First-principles data

PBEsol on HSE06 geometries predicts that titanium at the aluminum position in w-aluminum nitride (charge -1, spin 1, about C3v symmetry, nucleus: Ti with 4 N at 2.07 to 2.22 Å, part of the defect and with the most spin) (remark: not checked against measurements) has a ⁴⁷Ti quadrupolar coupling constant of 2.11 MHz.